Computed values

Within PBE0-D3(BJ)/SMD//B3LYP-D4, the aqueous cleavage of the Si-H bond of Si(BH3⁻)(SiH3)(OH)-H (a cluster model of silicon with boron) by OH⁻ (3 additional explicit water molecules, 1 M etchant, associative mechanism) (remark: this method missed its lab check; continuum solvation is poor at so high a charge) is found to have a Gibbs energy barrier at 25 °C (largest rise from the reactants or any minimum reached first) of 77.6 kJ/mol and a log10 of the Eyring rate per bond in s⁻¹ (25 °C, 1 mol/L of etchant) of -0.8.